DFT results

Task: estimate the LAK on r2SCAN geometries result for an O atom (bonded to 3 In and 1 Zn; 2.94 Å from the defect) at an O vacancy (charge 0; the missing O was bonded to 3 In and 1 Zn; nearest metals In at 2.0 Å, In at 2.1 Å, In at 2.5 Å, Zn at 2.8 Å and In at 3.0 Å) in indium zinc oxide (amorphous, 2 In per 1 Zn) (remark: such values missed their lab check; a learned potential made the glass; it may ionize in a larger cell).
Answer: quadrupole coupling C_Q of ¹⁷O 2.22 MHz

Task: estimate the LAK on r2SCAN geometries result for an O atom (bonded to 2 In and 2 Ga; 3.85 Å from the defect) at interstitial H (charge -1; as H on metal; nearest metals Ga at 1.7 Å, In at 1.9 Å, Ga at 3.1 Å, Ga at 3.2 Å and In at 3.2 Å) in indium gallium oxide (amorphous, 1 In per 2 Ga) (remark: such values missed their lab check; a learned potential made the glass; usually not the lowest form at this charge; includes a lasting rearrangement of the glass).
Answer: quadrupole coupling C_Q of ¹⁷O -1.06 MHz

Task: estimate the r2SCAN meta-GGA result for an O atom (bonded to 4 Zn at 1.94 to 2.01 Å) in gallium zinc oxide (amorphous, 1 Ga per 5 Zn) (defect-free quenched configuration #5) (remark: such values missed their lab check; a learned potential made the glass).
Answer: quadrupole coupling C_Q of ¹⁷O 3.30 MHz and field-gradient asymmetry η 0.53

Task: estimate the HSE06 on r2SCAN geometries result for an O atom (bonded to 1 In, 1 Ga and 1 Zn; 2.71 Å from the defect) at an O vacancy holding one H (charge -1; as H on metal; the missing O was bonded to 2 In, 1 Ga and 1 Zn; nearest metals In at 1.7 Å, Ga at 1.8 Å, Zn at 2.3 Å, In at 2.5 Å and Zn at 3.8 Å) in amorphous indium gallium zinc oxide with an atomic ratio of In:Ga:Zn = 4:1:1 (remark: such values missed their lab check; a learned potential made the glass; metals trap two of the electrons, and in HSE06 such forms are almost never as stable as charge +1).
Answer: quadrupole coupling C_Q of ¹⁷O 3.59 MHz